- MnCoAs [F-43m]: r2SCAN ρ 7.38 g/cc, ΔE vs. competing phases 83 meV per atom, cohesive energy per atom 3.86 eV per atom, N(EF) 0.58 per eV per atom
- HfZrSnO₆ [P3̄1c, #163]: r2SCAN+rVV10 ρ 7.28 g/cc, ΔE vs. competing phases 150 meV per atom, cohesive energy per atom 6.75 eV per atom